With r2SCAN meta-GGA, we obtain for Ni3 Zn2 (space group Fdd2) an average atomic basin volume of nickel from Bader analysis of 11.7 Å^3 and an average atomic basin volume of zinc from Bader analysis of 11.1 Å^3.